| compound | symmetry | functional | result |
|---|---|---|---|
| calcium cadmium niobium oxide (Ca₃CdNb₂O₉) | #164 | PBEsol | conduction-band effective mass 0.73 m_0 |
| Ba2Sr2SiGeS8 | Pm | r²SCAN | directional harmonic mean hole mass ⟨1/m_h*⟩⁻¹ 0.815 m_0 |